PW91 predicts that tetragonal Pb2SnTi3O9 (lead tin titanium oxide) [P4/mmm, #123] has a directional harmonic mean hole mass ⟨1/m_h*⟩⁻¹ of 0.434 m0.